Simulation summary

According to DFT-LDA, GaBN₂ [P4̄m2] (+2% [110] uniaxial strain, lateral dimensions fixed) (remark: doubtful: the result may have an error that comes from the set-up or the analysis) has a mean electron mass of 0.46 electron masses.